SrCuCrAs2 (I-4m2, tetragonal) by PBEsol → aggregate shear-wave velocity VS 2.164 km s⁻¹, θD from the mean sound velocity 267.8 K
Zr8N2O (C2/m) by r2SCAN → formation energy per atom -1.31 eV atom⁻¹